First-principles data

| Crystal | Symmetry | System | Functional | Computed minimum direct band gap [eV] | observed |
|---|---|---|---|---|---|
| ordered Hf0.5Zr0.5O2 | I4_1/a, No. 88 | (110) surface plane, d_slab = 3.6 Å | HSE06@PBE | 5.639 | - |
| Cd3SSeTe | Imm2, No. 44 | - | HSE06@PBE | 1.179 | - |
| stannic oxide (SnO2) | P3_221, No. 154 | (0001) surface plane, d_slab = 10.6 Å | HSE06@PBE | 3.345 | bulk SnO2 (tetragonal, P42/mnm): band gap = 3.6 eV |
| InGaO3 | R-3, No. 148 | - | HSE06@PBE | 3.544 | InGaO3 (β-Ga2O3 type, C2/m): band gap = 3.3 eV (approximate) |